Computed values

We ran r²SCAN on In5S7 (space group C2/m) and found that its E_f is -0.67 eV atom⁻¹.
We ran r²SCAN on LaZn11 (space group I41/amd) and found that its volume is 15.7 Å³ per atom.